rutile (TiO$_2$), Al$_\text{Ti}$-H$_\text{i}$ complex, charge +1, spin 1/2, about C1 symmetry, nucleus: O with 3 Ti at 1.90 to 2.12 Å, 2.73 Å from the atom with the most spin by r2SCAN on HSE06 geometries (remark: in a test radical the isotropic part was over 25% off the all-electron value) → isotropic ¹⁷O hyperfine constant A$_{iso}$ -7.22 MHz, electron–nuclear dipolar coupling constant T for ¹⁷O (A∥ = A$_{iso}$ + 2T) -6.24 MHz